DFT results

DFT (r2SCAN) run on Re at the fcc Cu Σ5 (210)[001] symmetric tilt GB, 1 solute atom per 0.86 nm² (remark: not checked against measurements) finished: free-surface segregation energy, ΔE_seg^FS, relative to substitutional solute in bulk Cu, for the lowest-energy site on either fracture surface (negative = segregation favored) = -0.35 eV